First-principles data

bare TiN(100), reaction [C4H3S]* + Mo(CO)6 → [C4H3S]Mo(CO)5* + CO at a full inhibitor layer of thiophene (bound by thiophene → C4H3S* + ½ H2; 3.9 per nm²), 1.78 nm² cell by optB88-vdW//r²SCAN+rVV10 (remark: not checked against measurements) -> apparent barrier (transition state vs. separated reactants) 0.52 eV
hydroxylated monoclinic HfO2(-111), with 2.3 terminal OH and 2.3 bridging OH per nm², reaction O-[C3H9Si]* + MoO2Cl2 → O-MoOCl2(O[C3H9Si])* at a full inhibitor layer of (dimethylamino)trimethylsilane (bound by SiMe3(NMe2) + H* → SiC3H9* + C2H7N; 3.1 per nm²), less one molecule per cell,, 1.31 nm² cell, gas at 10 Pa by transition-state theory on r²SCAN+rVV10 (remark: not checked against measurements; a higher saddle may lie on the way; the product can fall back, so it assumes a further step that takes 1 s; the reference layer relaxed to a lower form; with estimated vibrations) -> log₁₀ of the net reaction rate per surface site (s⁻¹) at 250 °C, side reactions ignored 0.1, log₁₀ of the net reaction rate per surface site (s⁻¹) at 400 °C, side reactions ignored 0.1, log₁₀ of the net reaction rate per surface site (s⁻¹) at 550 °C, side reactions ignored -1.1
methylated a-SiO₂ slab modeling SiOCH, bearing 2.8 Si-CH₃ groups and 1.4 OH groups per nm², reaction [C7H18NO2Si]* + Ru(tmm)(CO)3 → [C7H18NO2Si]Ru(tmm)(CO)2* + CO (Ru(tmm)(CO)3 = tricarbonyl(trimethylenemethane)ruthenium) at a full inhibitor layer of (3-aminopropyl)triethoxysilane (bound by APTES + H* → SiC7H18NO2* + C2H6O; 0.7 per nm²), A = 1.45 nm² per cell by r²SCAN+rVV10 (remark: an unconfirmed saddle; one patch of a glass that a learned potential made; the slab may have a lower form) -> Bader charge on the reacting N atom in the transition state -1.04 e, Bader charge on the reacting Ru atom in the transition state 0.89 e, Bader charge on the reacting C atom in the transition state 1.06 e
bare copper(110), MoO2Cl2 adsorbed on a full inhibitor layer of aniline (bound by aniline → C6H6N* + ½ H2; 3.7 per nm²), supercell area 1.08 nm², p_gas = 10 Pa by transition-state theory on rev-vdW-DF2//r²SCAN+rVV10 (remark: not checked against measurements; it binds more strongly between the inhibitors; rates may be too high at low temperature; with estimated vibrations) -> log10 of the equilibrium fractional coverage of the molecular (non-dissociated) precursor state at 400 °C, ignoring its reactions -8.9